Computed values

When monoclinic potassium cerium protactinium selenide K<sub>2</sub>CePaSe<sub>4</sub> (P2/m) is calculated with r²SCAN+rVV10, the absolute local spin moment on Ce including SOC is 1.12 μ_B, the absolute local spin moment on Pa including SOC is 1.25 μ_B and the net μ<sub>spin</sub> (SOC) is 2.92 μB per formula unit.
When trigonal cesium lanthanum neptunium sulfide Cs<sub>2</sub>LaNpS<sub>4</sub> (P-3m1) is calculated with r²SCAN+rVV10, the absolute local spin moment on Np including SOC is 3.53 μ_B and the net μ<sub>spin</sub> (SOC) is 3.88 μB per formula unit.
When AuS2O6F2 (P-1) is calculated with r²SCAN+rVV10, the absolute local spin moment on Au including SOC is 0.53 μ_B.
When tetragonal lanthanum manganese iridium germanide La<sub>2</sub>MnIr<sub>3</sub>Ge<sub>4</sub> (P-4m2) is calculated with DFT (r2SCAN), the absolute local spin moment on Mn including SOC is 3.68 μ_B.
We ran DFT (r2SCAN) on Sc2CoSn2 (C2/m) and found that its absolute local spin moment on Sc including SOC is 0.12 μ_B and its absolute local spin moment on Co including SOC is 0.92 μ_B.
When monoclinic intermetallic Pd<sub>3</sub>Au<sub>2</sub> (P2<sub>1</sub>/m) is calculated with DFT (r2SCAN), the absolute local spin moment on Pd including SOC is 0.00 μ_B and the net μ<sub>spin</sub> (SOC) is 0.00 μB per formula unit.
When monoclinic rhodium vanadium telluride RhVTe<sub>4</sub> (P2/m) is calculated with r²SCAN+rVV10, the absolute local spin moment on V including SOC is 1.75 μ_B.
When monoclinic sodium tungsten fluoride Na<sub>3</sub>WF<sub>8</sub> (C2/c) is calculated with r²SCAN+U, the absolute local spin moment on W including SOC is 0.50 μ_B and the net μ<sub>spin</sub> (SOC) is 0.99 μB per formula unit.
We ran r²SCAN+rVV10 on rhombohedral sodium cerium telluride NaCeTe<sub>2</sub> (R-3m) and found that its absolute local spin moment on Ce including SOC is 1.03 μ_B.
When K2Ag2PuSe4 (C2/m) is calculated with r²SCAN+rVV10, the absolute local spin moment on Pu including SOC is 4.10 μ_B.
We ran DFT (r2SCAN) on CoPtCu (Pmmn) and found that its absolute local spin moment on Co including SOC is 2.15 μ_B and its absolute local spin moment on Pt including SOC is 0.27 μ_B.
We ran r²SCAN+rVV10 on Ba3MnUS6 (R-3c) and found that its absolute local spin moment on Mn including SOC is 4.28 μ_B and its absolute local spin moment on U including SOC is 1.70 μ_B.